First-principles data

Q: What does r2SCAN+rVV10 give for Li2AgLaBr6 (R3, no. 146)?
A: The electron occupation of the 4d subshell per silver atom is 9.9, the occupied Ag 4d band center relative to the valence band maximum is -1.71 eV, the electron occupation of the 5d subshell per lanthanum atom is 1.6, the electron occupation of the 4f subshell per lanthanum atom is 0.2, the occupied La 4f band center relative to the valence band maximum is -1.40 eV and the electron occupation of the 4p subshell per bromine atom is 5.5.

Q: What does r2SCAN+U+rVV10 give for KMnBrCl2 (P4/mmm, no. 123)?
A: The m_h* (ab plane) is 2.8 m_0 and the m*_h,∥c is 1.1 m_0.